Calculated properties

| Formula | Space group | Case | Functional | Result |
|---|---|---|---|---|
| rhombohedral YMg2SbO6 | R3, #146 | - | WC | theoretical electronic band gap 3.37 eV |
| cubic GaBaO3 | Pm-3m, #221 | - | LDA | lowest zone-center optical phonon frequency (negative if imaginary) 160.8 cm-1 |
| hexagonal FeRb5P2 | P63/mmc, #194 | - | PBE | theoretical lowest unoccupied minus highest occupied band energy on the Brillouin-zone sampling grid (can exceed the band gap, 0 if smaller than 0.1 eV) 0.00 eV |
| CSe2 | P42/mnm | +0.75% shear strain between [110] and [001] | PBEsol+D3 | average electron effective mass 0.82 m0 |
| tetragonal USbS | I4/mmm, #139 | - | PBEsol | near-Fermi-level density of states (DOS, window half-width ≈ 0.2 eV) 1.883 states/eV per atom; electron spin polarization in an energy window around E_F 85.01 %; max. atomic spin moment m_s 2.091 Bohr magnetons |
| ScAgTe2 | P3m1 | - | r2SCAN | bulk elastic modulus 51 GPa |
| C18H10S4 | P-1 | - | r2SCAN+D3(BJ) | calculated density 1.556 g/cm^3; ⟨d_NN⟩ 1.239 Å; cell parameter a 6.904 Å; unit-cell edge length b 7.378 Å; c-axis lattice parameter 7.901 Å; average first-shell bond length around the S site 1.714 Å |
| tetragonal PdCo2CrN | P4/mmm, #123 | - | r2SCAN | net magnetization 1.27 Bohr magnetons per atom |